crystal  symmetry  case  method  remark  ⁷³Ge A-tensor principal component with the smallest absolute value [MHz]  principal HFCC A(⁷³Ge), intermediate in magnitude [MHz]  ⁷³Ge principal hyperfine coupling constant (largest in magnitude) [MHz]
germanium (Ge)  -  Mn interstitial defect (Mn<sub>i</sub>), at the measured lattice, charge +2, spin 5/2, about Td symmetry, nucleus: Ge with 4 Ge at 2.45 to 2.52 Å and 1 Mn at 2.58 Å, 2.58 Å from the atom with the most spin, mean of 4 alike  hybrid DFT (HSE06)  the isotropic part lacks core polarization  0.09  0.09  1.55
zinc-blende SiGe  F-43m  Cd on Si's site, an ordered alloy, charge -1, spin 1/2, about Cs symmetry, nucleus: Ge with 4 Si at 2.39 to 2.40 Å, 3.79 Å from the atom with the most spin  hybrid DFT (HSE06)  sensitive to the k-mesh; the isotropic part lacks core polarization  -4.39  -4.60  -10.7
rutile GeO2  P42/mnm  Hg on Ge's site, charge -1, spin 1/2, about D2h symmetry, nucleus: Ge with 6 O at 1.78 to 1.93 Å, 3.5 Å from the atom with the most spin, mean of 4 alike  hybrid DFT (HSE06)  the isotropic part lacks core polarization  1.07  1.17  1.25